Calculated properties

Q: What does RPBE give for Be5Zn (space group P6/mmm)?
A: The volume is 9.7 Å³ per atom.

Task: estimate the PBEsol result for tetragonal ordered Hf$_{0.5}$Ti$_{0.5}$N (space group P4/mmm) (keeping the HfZrN$_2$ lattice).
Answer: mean distance to the nearest neighbour 2.260 Å and mean distance from the Ti site to its 6 nearest neighbours 2.261 Å